Calculated properties

* CO2 (space group C2, No. 5): optB88-vdW calculated Eg (direct) 7.361 eV
* Sn5Se7 (space group C2/m, No. 12): DFT-PBEsol Debye temperature (elastic) 190.1 K
* La3AgAl3Ge2 (space group P-62m, No. 189): DFT (r2SCAN) calculated band gap 0.00 eV
* Zr2PtPd (space group Cmmm, No. 65): DFT-PBEsol average volume per atom 18.0 Å³/atom
* Ge (space group P43212): DFT-PBEsol lowest zone-centre optic mode frequency (negative when imaginary) 49.15 cm^-1
* AgPd (space group P4/nmm, No. 129), superlattice period 2 + 2: r²SCAN+rVV10 ρλ figure of merit for c-axis transport 12.08 10⁻¹⁶ Ω m²
* KHg2InSe4 (space group I222, No. 23): hybrid DFT (HSE06) calculated Eg (direct) 2.409 eV, hole effective mass (harmonic mean over directions) 1.351 m0, arithmetic mean of the Voigt and Reuss shear moduli 7.65 GPa, E_VRH 19.63 GPa, Poisson's ratio νH in the Hill approximation 0.283, polycrystalline longitudinal elastic wave velocity vl 2.131 km s⁻¹
* HfZrPd2 (space group Pmmm, No. 47), fixed HfZrAu2 cell: HISS electronic density of states near the Fermi level (within about 0.2 eV) 0.751 states/eV per atom, mean Fermi speed 5.450 10⁵ m/s
* LaPd4Pt (space group Cmmm, No. 65): DFT-PBEsol (remark: without LO-TO splitting) highest phonon wavenumber at q = 0 (without LO–TO splitting) 266 cm^-1
* HfTiSi2S8 (space group I-4m2, No. 119), uniaxial strain ε = -2.25% along [100]: DFT (r2SCAN) (remark: without LO-TO splitting) highest phonon wavenumber at q = 0 (without LO–TO splitting) 610 cm^-1
* GaAl3SbAs3 (space group R3m): DFT (LDA) average volume per atom 23.7 Å³/atom
* Hf2N2Te (space group P63/mmc, No. 194): DFT (r2SCAN) formation enthalpy -1.63 eV atom⁻¹